Simulation summary

Crystal & Symmetry & System & Theory & Result \\
\hline
erbium cobaltite perovskite & - & - & r²SCAN+U & VB1–VB2 splitting 0.00 eV \\
ordered ZnGa$_{0.5}$Al$_{2.5}$ & Cmcm & - & DFT-r2SCAN & lightness in the CIE L*a*b* color space 91; a* value -2; CIELAB yellow-blue coordinate b* -4; CIELAB chroma 4 \\
CuPdCl4 & P-1 & - & r²SCAN+rVV10 & bulk modulus K 20 GPa \\
Cd$_{3}$SrRb$_{4}$F$_{12}$ & Im$\bar{3}$m & - & DFT-r2SCAN & average net Bader charge per Rb atom 0.91 e; average net Bader charge per Sr atom 1.68 e; average net Bader charge per Cd atom 1.49 e; average net Bader charge per F atom -0.82 e \\
Zr6AgIn & Pm-3 & - & DFT-r2SCAN & real relative permittivity (n² − k²) at 633 nm -17; ε″(633 nm) 23 \\
AuAgTl$_{2}$Te$_{2}$ & P$\bar{6}$m2 & - & r²SCAN+rVV10 & occupied Au 5d band center relative to the Fermi level -4.25 eV; number of 5s electrons per tellurium atom in filled states 1.8; occupied Te 5s band center relative to the Fermi level -11.61 eV; number of 5p electrons per tellurium atom in filled states 4.4; occupied Te 5p band center relative to the Fermi level -2.97 eV \\
NiTl$_{2}$Li$_{3}$O$_{6}$ & C2/m & - & r²SCAN+U shifted to the HSE06 gap & computed onset–gap separation (E$_{onset}$ − E$_{gap}$) 0.23 eV; direct absorption onset at α = 10 μm⁻¹ 3.10 eV; direct absorption coefficient at 589 nm 0.00 per μm; η$_{max}$ of an ideal 0.5 μm thick solar cell (direct transitions only) 12.1 % \\
Y$_{3}$TlO$_{6}$ & R$\bar{3}$ & - & DFT-r2SCAN & m$_{e}$* in the ab plane 0.52 m0; m$_{e}$* along c 0.84 m0 \\
Np$_{3}$GdK$_{4}$O$_{12}$ & C2/m & Mössbauer signal from 237Np nuclei & DFT-r2SCAN & average Mössbauer isomer shift (IS) referenced to NpAl$_{2}$ -53 mm/s \\
ordered Mg$_{0.5}$Zn$_{2.5}$Au & Immm & - & DFT-r2SCAN & NN Au–Zn separation 2.53 Å; NN Mg–Au separation 2.67 Å \\
GaNbTaC & P6$_{3}$mc & - & DFT-r2SCAN & interband ε$_{2}$ averaged over 800–2500 nm 24 \\
MnLiBr$_{4}$ & P2/m & - & r²SCAN+U+rVV10 & Drude plasma frequency 0.89 eV; root-mean-square Fermi velocity 2.11 ×10⁵ m/s; ρλ 146 ×10⁻¹⁶ Ω m²; lowest free-carrier plasma energy 0.66 eV; maximum plasma frequency 1.08 eV; ρλ product along the best axis 86.5 ×10⁻¹⁶ Ω m² \\